| formula | space group | case | functional | remark | result |
|---|---|---|---|---|---|
| MgCdZnTe3 | Cm | - | DFT (PBEsol) | - | lowest optical phonon at the zone centre (negative if imaginary) 40.13 cm⁻¹ |
| orthorhombic PuBr3 (plutonium tribromide) | Cmcm, orthorhombic | neutral Br-on-Pu antisite defect, 24-atom cell | rVV10 | - | mean outward shift of the defect site's first shell of neighbours 0.142 Å; largest shift of a host atom 0.355 Å |
| orthorhombic MoAl3Cu2 | Imm2, orthorhombic | - | EAM (force field) | doubtful: it relaxed to a cell whose proportions differ from the given one's by over 8% | highest zone-centre vibration of the computed cell 299.1 cm⁻¹; energy of mixing from MoAl5 and MoCu5 in the R32 structure -84.46 meV/atom |
| cubic Fr2NaAlCl6 | Fm-3m, cubic | (110) surface plane, 10.9 Å film | DFT (PBEsol) | - | electron affinity 2.79 eV |
| monoclinic HfTi7N8 | C2/m, monoclinic | - | GFN1-xTB (tight binding) | - | bulk modulus 226 GPa |
| tetragonal Ta3B2 | P4/mbm, tetragonal | Na incorporated on the Ta sublattice (12-fold site), 1 in 18 | BLYP | - | density of states within about 0.4 eV of the Fermi level 0.331 states/eV per atom |
| cubic EuPtGe | P213, cubic | La incorporated on the Eu sublattice, 1 in 8 | r2SCAN meta-GGA | - | substitution energy -0.36 eV |
| Cd2HgZn2S5 | Cm | - | HSEsol | - | theoretical band gap 1.83 eV |
| tetragonal Nb2RhCo2 | P4/mbm, tetragonal | (100) surface plane, 13.5 Å film | BEEF-vdW | - | work function 4.24 eV |
| Ni5PtAl2 | I4/mmm | - | DFT (PBEsol) | - | net magnetic moment 0.17 μB/atom |
| tetragonal Ag7Al | I4/mmm, tetragonal | - | PET-OMat-S (machine-learned potential) | - | bulk modulus 91 GPa |
| tetragonal Li4Tl2ICl5 | I-42m, tetragonal | - | HISS | doubtful | hole mass (harmonic mean over directions) 1.784 m_e |